Computed values

Ca4AgO5 (I4/m) was studied in MACE-MPA-0 (machine-learned potential) (remark: without LO-TO splitting), where its maximum zone-center phonon frequency (no LO-TO splitting) equals 371 cm^-1.
Mo3Pt5 (Cmmm) was studied in MEAM (force field) (remark: doubtful: it relaxed to a cell whose proportions differ from the given one's by over 8%; without LO-TO splitting), where its maximum zone-center phonon frequency (no LO-TO splitting) equals 314 cm^-1.
Within DFT-HSE06, TaPd6Bi (P4/mmm) (remark: without LO-TO splitting) is found to have a maximum zone-center phonon frequency (no LO-TO splitting) of 209 cm^-1.
Within DFT-PBEsol, CoPt2In3 (P-3m1) (remark: without LO-TO splitting) is found to have a maximum zone-center phonon frequency (no LO-TO splitting) of 168 cm^-1.
Within DFT-PBEsol, Cs4KCuO2S (P4/mmm) (remark: without LO-TO splitting) is found to have a maximum zone-center phonon frequency (no LO-TO splitting) of 626 cm^-1.
Within DFT-PBEsol, KSnH (P2_1/m) (remark: without LO-TO splitting) is found to have a maximum zone-center phonon frequency (no LO-TO splitting) of 1456 cm^-1.
Within DFT-r2SCAN, Cr7Al (I4/mmm) (remark: doubtful: the cells may be in different spin or electronic states, so their differences needn't come from the stated change; without LO-TO splitting) is found to have a maximum zone-center phonon frequency (no LO-TO splitting) of 412 cm^-1.
TaNbZr2Ti4As4 (Amm2) was studied in MACE-MPA-0 (machine-learned potential) (remark: without LO-TO splitting), where its maximum zone-center phonon frequency (no LO-TO splitting) equals 320 cm^-1.
MnCo2InN (P4/mmm) was studied in DFT-PBEsol (remark: without LO-TO splitting), where its maximum zone-center phonon frequency (no LO-TO splitting) equals 532 cm^-1.
Within DFT-r2SCAN, Pd2CuSn (P4/mmm) (external pressure of 2 GPa) (remark: without LO-TO splitting) is found to have a maximum zone-center phonon frequency (no LO-TO splitting) of 206 cm^-1.
NbRuCo2 (Amm2) was studied in PET-OMat-S (machine-learned potential) (remark: without LO-TO splitting), where its maximum zone-center phonon frequency (no LO-TO splitting) equals 262 cm^-1.
Within DFT-PBEsol, RbKNaP (P6_3mc) (remark: without LO-TO splitting) is found to have a maximum zone-center phonon frequency (no LO-TO splitting) of 176 cm^-1.